Task: estimate the optB88-vdW//r2SCAN+rVV10 result for an inhibitor layer of benzotriazole (bound by benzotriazole → C6H5N3*) on clean Ru(0001) (surface cell area 1.57 nm²) (remark: r2SCAN+rVV10 missed its lab check on layers' densities and losses).
Answer: saturated surface coverage, with filling stopped when sites run out or the energy gain per further molecule is more than 2.1 eV below that of the first 2.5 molecules per nm²

Q: What does rev-vdW-DF2 give for the band of the rock of CH3 bonded to O (16 modes per cell) on α-cristobalite SiO<sub>2</sub>(101) surface with 4.9 OCH<sub>3</sub>/nm² (1.6 nm² surface cell) (remark: such values missed their lab check in r2SCAN+rVV10)?
A: The intensity-weighted mean harmonic frequency is 1176 1/cm.

Task: estimate the ωB97M-V without VV10//ωB97X-D3(BJ) result for gaseous BiF2 (name: bismuth difluoride).
Answer: dipole moment μ 4.37 D

Q: What does rev-vdW-DF2 give for SiCl<sub>3</sub>N(CH<sub>3</sub>)<sub>2</sub>(ads) → N(CH<sub>3</sub>)<sub>2</sub>(ads) + SiCl<sub>3</sub>(ads) on NiSi<sub>2</sub>(111) with Si termination (remark: not checked against measurements)?
A: The energy change of the surface reaction, each species adsorbed on its own is -0.75 eV.

Q: What does a collision-limit estimate on r2SCAN-D4//PBE0-D3(BJ) give for the gas-phase reaction Hf(NMe2)(OiPr)3 → Hf(NMe2)(OiPr)2 + OiPr (remark: not checked against measurements)?
A: The common logarithm of an upper bound on the high-pressure-limit rate constant in s⁻¹ at 200 °C is -32.4, the common logarithm of an upper bound on the high-pressure-limit rate constant in s⁻¹ at 300 °C is -23.2 and the common logarithm of an upper bound on the high-pressure-limit rate constant in s⁻¹ at 400 °C is -16.7.

Task: estimate the r2SCAN+rVV10 result for a surface Ir atom (bonded to 9 Ir, and to F of the adsorbate; 1.2 Å below the adsorbate-free surface's top heavy atom; one of 3 alike) beside reacted NF3 (split into NO (with O from the slab, with no bond to the surface) and 3 × F (on Ir)) on Ir(111), with a quarter layer of O in fcc hollows (2×2) (coverage 0.98 per nm²) (remark: other products may be lower).
Answer: d<sub>min</sub>(Ir–Ir) 2.66 Å, maximum bond distance r<sub>max</sub>(Ir–Ir) 2.76 Å and Ir–F bond length to the adsorbate 1.94 Å

Task: estimate the r2SCAN+rVV10 result for an unsupported 8-cation-layer Hf<sub>0.5</sub>Zr<sub>0.5</sub>O<sub>2</sub> (011) slab cleaved from the centrosymmetric orthorhombic Pbcn phase (orientation given in the axes of a 4.9 × 5.7 × 5.2 Å cell, Hf planes alternating with Zr planes, both faces clean) (remark: not checked against measurements).
Answer: layer-averaged cation Bader charge (cation layer 7, numbered from the side with the higher vacuum level) 2.65 e and layer-averaged cation Bader charge (cation layer 8, numbered from the side with the higher vacuum level) 2.57 e

Q: What does r2SCAN+rVV10 on r2SCAN geometries give for an additional silver atom in the amorphous SiO<sub>2</sub> matrix (+2 charge state, Fermi level at the middle of the gap, averaged over supercells using the most stable site in each) (remark: not checked against measurements; a learned potential made the glass; an electronic state is unsure)?
A: The insertion energy relative to bulk Ag is 5.60 eV and the formation energy with μ_Ag set to the energy of an isolated Ag atom is 2.43 eV.

Task: estimate the ωB97M-V//ωB97X-D3(BJ) result for the reactant complex of the gas-phase ligand exchange RuCp2 + AlCl3 → RuCpCl + AlCpCl2 (singlet) (remark: not checked against measurements).
Answer: ΔH_298 with respect to the isolated reactants -62.4 kJ mol⁻¹

Task: estimate the rev-vdW-DF2//r2SCAN+rVV10 result for the reaction NH3(g) → NH2* + H* (dissociative adsorption) at two neighbouring rebonded atoms at a step's foot (bare Si and bare Si) on clean Si(001)-2×1 with rebonded SB steps (4.73 nm² cell) (remark: r2SCAN+rVV10 missed its lab check on barriers; its electronic state is in doubt; other bonds change too; the steps were kept buckled, though a level form with spins is lower in some methods).
Answer: activation barrier relative to the adsorbed state 0.68 eV, transition state energy with respect to the isolated reactants -0.82 eV and reverse reaction barrier 1.43 eV

Task: estimate the PBE0-D3(BJ)/SMD//B3LYP-D4 result for aqueous-phase scission of the silicon–oxygen bond in Si(OH)<sub>2</sub>F-OSiH<sub>3</sub> (a molecular model for SiO<sub>2</sub>) by H<sub>2</sub>SO<sub>4</sub> (3 more waters included explicitly, 1 mol dm⁻³ etchant with its components already associated, proceeds associatively) (remark: this method missed its lab check).
Answer: G<sub>rel</sub> of the product complex (25 °C, reference: infinitely separated reactants) 39.9 kJ mol⁻¹

Task: estimate the rev-vdW-DF2 result for Ga in place of one Co atom 3.0 Å below the Co/Si-terminated CoSi(100) surface (remark: metastable, as a structure with a displaced host atom lies lower).
Answer: z(Ga) − z(top atoms of clean surface) -2.84 Å, deviation of the gallium atom from the regular lattice position 0.23 Å, nearest-neighbor Ga–Co distance 2.48 Å, nearest-neighbor Ga–Si distance 2.49 Å, q<sub>Bader</sub>(Ga) 0.33 e and maximal displacement magnitude among host atoms 0.41 Å

Task: estimate the DFT-r2SCAN result for a Zn atom (bonded to 4 O; 3.69 Å from the defect) at an O vacancy holding one H (charge +1; as H on metal; the missing O was bonded to 2 In and 2 Zn; nearest metals Zn at 2.2 Å, In at 2.2 Å, Zn at 2.6 Å, Zn at 2.6 Å and In at 2.7 Å) in amorphous multicomponent oxide with In, Ga and Zn cations in a mole ratio of 5:1:6 (remark: such values missed their lab check; a learned potential made the glass).
Answer: ⁶⁷Zn quadrupolar coupling constant C_Q 14.8 MHz and quadrupole asymmetry parameter η 0.42

Task: estimate the r2SCAN + harmonic transition-state theory result for a silicon dangling bond with back bonds to two oxygen atoms and one silicon atom near the interface of SiO<sub>2</sub> with Si<sub>0.75</sub>Ge<sub>0.25</sub>(110) strained to match the silicon lattice (1.4 Å into the amorphous SiO2 from interface 1, total charge 0, reaction: Si• + H2 → Si-H + H) (remark: one path at one site in one model; the released atom ends up bonded, not free; only H's modes are counted; no tunnelling; the same calculation in HSE06 missed its lab check).
Answer: hydrogen-to-deuterium isotope effect on the forward reaction rate at 125 °C 4.2, hydrogen-to-deuterium isotope effect on the forward reaction rate at 400 °C 2.8, KIE (k<sub>H</sub>/k<sub>D</sub>) of the reverse reaction at 125 °C 2.9 and KIE (k<sub>H</sub>/k<sub>D</sub>) of the reverse reaction at 400 °C 1.9

Task: estimate the DFT (LDA) result for hexagonal Al<sub>0.67</sub>Sc<sub>0.33</sub>N (layered, basal planes fixed flat) with site occupancies of 4.17% Mg (cation) and 4.17% O (anion) (stress-free, Al<sub>30</sub>Sc<sub>16</sub>Mg<sub>2</sub>N<sub>46</sub>O<sub>2</sub> SQS supercell, one configuration) (remark: not checked against measurements).
Answer: a 3.411 Å and cell length c 4.248 Å

Q: What does a collision-limit estimate on PBE0-D3(BJ) give for the gas-phase reaction SbMe2(hmds) → SbMe2 + hmds (hmds: bis(trimethylsilyl)amido) (remark: not checked against measurements)?
A: The common logarithm of an upper bound on the high-pressure-limit rate constant in s⁻¹ at 200 °C is -9.6, the common logarithm of an upper bound on the high-pressure-limit rate constant in s⁻¹ at 300 °C is -4.3 and the common logarithm of an upper bound on the high-pressure-limit rate constant in s⁻¹ at 400 °C is -0.6.

Task: estimate the transition-state theory on r2SCAN+rVV10 result for the reaction HfCp(NMe2)3 → C11H22HfN3* + H* (by C-H scission; HfCp(NMe2)3 = (cyclopentadienyl)tris(dimethylamido)hafnium) at a full inhibitor layer of diethyl sulfide (bound by Et2S → C2H5S* + C2H5*; 2.7 per nm²) on clean W(110) (cell footprint 1.48 nm², gas pressure set to 10 Pa) (remark: not checked against measurements; assumes that the H is carried off; the inhibitors move aside, over an unknown barrier; with estimated vibrations).
Answer: log10(net TOF / s⁻¹) at 150 °C, without competing reactions -15.1, log10(net TOF / s⁻¹) at 250 °C, without competing reactions -13.6 and log10(net TOF / s⁻¹) at 350 °C, without competing reactions -12.5

Task: estimate the rev-vdW-DF2 result for AlH3(N(CH3)3) adsorbed on Al/Ni-terminated NiAl(110) precovered with 6.4 Cl per nm² (supercell area of 0.94 nm²) (remark: the layer rearranges into a higher form than its reference, and a lower one may exist; the search may have missed a lower arrangement of the layer).
Answer: longest intra-adsorbate Al-H bond length 1.81 Å

Task: estimate the ωB97M-V//ωB97X-D3(BJ) result for the gas-phase dissociative electron attachment e⁻ + 2-C5F8 → CF3CCCF2CF2⁻ (rearranged) + F (parent molecule: octafluoro-2-pentyne) (remark: not checked against measurements).
Answer: E<sub>th</sub> (thermochemical, 0 K) 2.48 eV

Task: estimate the transition-state theory on rev-vdW-DF2//r2SCAN+rVV10 result for MoO2Cl2 adsorbed on a full inhibitor layer of acetic acid (bound by AcOH + OH* → C2H3O2* + H2O; 3.4 per nm²), less one molecule per cell, on amorphous WO3 with 4.1 OH per nm² (a model of tungsten's native oxide) (1.46 nm² cell) (remark: not checked against measurements; one patch of a glass that a learned potential made; with estimated vibrations).
Answer: E<sub>a</sub>(molecular desorption, 400 °C) in the Arrhenius rate law 0.60 eV, 250 °C rate constant for desorption as the intact molecule, as log10(k/s⁻¹) 11.6 and 400 °C rate constant for desorption as the intact molecule, as log10(k/s⁻¹) 12.9

Q: What does a collision-limit estimate on ωB97M(2)//PBE0-D3(BJ) with Lindemann falloff give for the gas-phase reaction Nb((CH3)3CN)(N(CH3)2)3 → Nb(CH3C(CH3)N)(N(CH3)2)3 + CH3 (remark: not checked against measurements)?
A: The lg(k<sub>upper</sub> / s⁻¹) at 300 °C, 100 Pa of N<sub>2</sub> is -8.0.

Q: What does ωB97M-V//ωB97X-D3(BJ) give for the gas-phase dissociative electron attachment e⁻ + 1,3-C4H6 → CH2CHCHCH⁻ + H (parent molecule: 1,3-butadiene) (remark: not checked against measurements)?
A: The E<sub>th</sub> (thermochemical, 0 K) is 3.62 eV.

Q: What does RPBE on rescaled r2SCAN geometries give for a free-standing 1.18 nm thick (111) film of Al<sub>3</sub>Sc [Pm-3m] (5 atomic layers thick, top surface covered by an ordered chlorine overlayer at 3.5 atoms nm⁻², T = 300 K, current ∥ [10-1]) (remark: not checked against measurements)?
A: The ballistic conductance per unit width G/W is 4.29 G₀/nm, the ballistic conductance per unit area is 0.278 ×10¹⁵ S/m², the bulk-normalized ballistic conductance per area is 0.496, the (σ/τ)/(σ/τ)_bulk at equal constant τ is 0.214 and the ballistic conductance normalized to the clean-film value in the same crystallographic direction is 0.813.

Task: estimate the harmonic transition-state theory on RPBE//rev-vdW-DF2 result for dissociation of adsorbed AlClF<sub>2</sub> into AlClF* and F* on Al-terminated Al<sub>3</sub>Ti(110).
Answer: log10(k<sub>1</sub>/s⁻¹), forward step, T = 200 °C 6.9, log10(k<sub>1</sub>/s⁻¹), forward step, T = 300 °C 8.0, log10(k<sub>1</sub>/s⁻¹), forward step, T = 400 °C 8.8, log10 of the reverse reaction rate per site in s⁻¹ at unit coverages and 300 °C 11.5 and log10 of the reactive sticking probability at 300 °C 0.0

Task: estimate the DFT-r2SCAN result for Fe on Au's site at the intrinsic stacking fault on (111) in Au [Fm-3m] (remark: an electronic state is unsure).
Answer: local magnetic moment on Fe in the site adjacent to the fault plane 3.30 μ_B and m_Fe away from the fault (bulk-like site) 3.29 μ_B

Q: What does LAK on r2SCAN geometries give for an O atom (bonded to 3 In and 1 Zn; 2.79 Å from the defect) at an O vacancy holding one H (charge -1; as H on metal; the missing O was bonded to 1 In, 1 Ga and 2 Zn; nearest metals In at 1.4 Å, In at 2.1 Å, In at 2.1 Å, Zn at 3.0 Å and Ga at 3.4 Å) in amorphous multicomponent oxide with In, Ga and Zn cations in a mole ratio of 4:2:3 (remark: such values missed their lab check; a learned potential made the glass; metals trap two of the electrons, and in HSE06 such forms are almost never as stable as charge +1)?
A: The ¹⁷O quadrupole coupling C_Q (eQV_zz/h) is 3.55 MHz.

Task: estimate the DFT-r2SCAN result for an O atom (bonded to 3 In and 1 Zn; 3.38 Å from the defect) at an O vacancy holding one H (charge -1; as H on metal; the missing O was bonded to 3 In and 1 Ga; nearest metals Ga at 1.6 Å, In at 1.7 Å, In at 2.3 Å, In at 2.5 Å and Ga at 3.7 Å) in amorphous multicomponent oxide with In, Ga and Zn cations in a mole ratio of 3:2:1 (remark: not checked against measurements; a learned potential made the glass; it may ionize in a larger cell; metals trap two of the electrons, and in HSE06 such forms are almost never as stable as charge +1; without the cell's charged background, about 0.2 eV higher per unit of positive charge; with the core hole its sign may differ).
Answer: initial-state contribution to the O 1s binding energy shift from the average over O atoms in the defect-free film -0.28 eV and O 1s binding energy shift in the initial-state approximation, relative to the same atom without the defect -0.01 eV

Q: What does DFT-r2SCAN give for an O atom (bonded to 2 Ga and 1 Zn; 2.47 Å from the defect) at interstitial H (charge -1; as a hydroxyl; nearest metals Zn at 2.2 Å, Ga at 2.3 Å, Zn at 2.5 Å, Zn at 2.6 Å and Zn at 2.7 Å) in amorphous Ga-Zn oxide (Ga:Zn = 1:5) (remark: such values missed their lab check; a learned potential made the glass; metals trap two of the electrons, and in HSE06 such forms are almost never as stable as charge +1; includes a lasting rearrangement of the glass)?
A: The ¹⁷O quadrupole coupling C_Q (eQV_zz/h) is 5.07 MHz and the quadrupole asymmetry parameter η is 0.69.

Q: What does DFT-r2SCAN give for wurtzite Al0.75Sc0.25N with Zn on 2.08% of the cation sites and O on 2.08% of the anion sites (stress-free, one quasi-random Al35Sc12ZnN47O cell, uniform polarization reversal through the layered hexagonal structure) (remark: the same calculation in r2SCAN+rVV10 missed its lab check; real films switch at far lower fields)?
A: The intrinsic switching field from the maximum slope of the energy path, forward is 18.8 MV/cm and the intrinsic coercive field from max. dE/dP along the path, backward switching is 18.4 MV/cm.

Task: estimate the RPBE result for Zr vacancy in Zr4Al3 [P6/mmm] (remark: the same calculation in r2SCAN missed its lab check on diffusion in compounds; a lower path may exist).
Answer: activation energy for migration within the ab plane 2.74 eV, Q⊥c (formation plus migration), stoichiometric crystal at 300 °C 4.77 eV and basal-plane migration barrier relative to the lowest metastable state on the path 1.30 eV

Task: estimate the optB88-vdW//rev-vdW-DF2 result for *SiH<sub>2</sub>N(CH<sub>3</sub>)<sub>2</sub> → *SiHN(CH<sub>3</sub>)<sub>2</sub> + *H on t-MoSi<sub>2</sub>(112) (tetragonal phase, Si-terminated) (remark: not checked against measurements; the surface itself rearranges).
Answer: energy change of the surface reaction, each species adsorbed on its own -0.02 eV

Task: estimate the DFT-r2SCAN result for the jump of one host Si atom into a neighboring Si vacancy in CaSi<sub>2</sub> [R-3m] (Si(6c) → Si(6c) jump between equivalent sites, d = 3.87 Å, fractional displacement (0, 1, 0), site with nearest neighbor Si at 2.38 Å) (remark: not checked against measurements; may depend on the cell's size).
Answer: forward hop barrier 2.50 eV